ClIRb [P-1, #2], substitutional K on the Rb site, 1 in 10 by DD-r2SCANH -> computed widest gap near the Fermi level 4.319 eV, computed gap between filled and empty levels 4.319 eV
pyrite-type PtP2 [Pa-3] by r2SCAN -> lattice constant a 5.722 Å; vs expt.: a = 5.68 Å (C2 (pyrite type))
Y4Ir2Pd [R-3m], (10-11)-oriented surface, t_film = 12.3 Å by PET-OMat-S (machine-learned potential) -> surface energy 1.10 J/m2
IrNi4, film with its surfaces parallel to the (100) planes, thickness ≈ 8 Å, indexed as {310} in the underlying cubic cell, Cu substituted for the outermost Ni by vdW-DF-cx -> work function 4.60 eV
Ta3NbW2Ru2 [Pmm2], W(Ta)^{0} (site 1 of 3), 32-atom simulation cell, with respect to the elemental phases by r2SCAN+SOC (remark: doubtful: it includes the strain energy of another functional's geometry) -> formation energy 0.98 eV
Zr4SnSe5Te5 [P3m1], Bi substituting for Te (site 5 of 5), 1 in 15 by HSE06+D3(BJ) -> substitution energy 1.86 eV
RbLiCrO4 [P31c], Cl(O) (5-fold site), substitution level 1/24 by RS-DDH (remark: doubtful: the run may have ended in a false, metastable or unconverged electronic or spin state) -> computed widest gap near the Fermi level 3.386 eV, computed gap between filled and empty levels 0.000 eV
MgPt5Zn4 [P4/mmm] by PBEsol -> volume 14.2 Å³/atom